Calculated properties

compound; symmetry; case; functional; ε(0/-) − E_v [eV]; E_c − ε(0/-) [eV]
monoclinic InGaZnO4 (IGZO); P2/m; Pt_Ga, with its cations ordered, net spin 1 μB at charge 0 and 0 μB at charge -1; DD-r2SCAN; 2.96; 1.12